Crystal, Space group, Functional, Bulk modulus [GPa]
Ti2Cu2Si2AsP, P4mm, HSE, 141
CuAl, Pmmn, PET-OMAD-S (machine-learned potential), 113
Mg3Y3CuSi2, P-62m, PET-OMat-S (machine-learned potential), 69
YLaAl2O6, R-3, SevenNet-l3i5 (machine-learned potential), 130
ZrIrP, F-43m, PET-OMAD-S (machine-learned potential), 216
In6NP2As3, P3m1, GGA-PBEsol, 64
ZrLiSi, P-6m2, GGA-PBEsol, 105
Ga5As3Se3, Pmm2, PET-OMAD-S (machine-learned potential), 44
CuAuSb4, Fdd2, GGA-PBEsol, 80
Zr6Al2GaN3, C2/m, SevenNet-0 (machine-learned potential), 139
CdP2 (cadmium diphosphide), I4_122, GGA-PBEsol, 55
Hf4ZrS9Te, P3m1, HSE06+D3(BJ), 44
HgMg3Se3Te, P3m1, PET-OMat-S (machine-learned potential), 41
Pb6S5Se, C2/m, SevenNet-l3i5 (machine-learned potential), 51
Ta4Rh3Au, I4/mmm, GGA-PBEsol, 252
Pt5Zn, Cmmm, MACE-MPA-0 (machine-learned potential), 225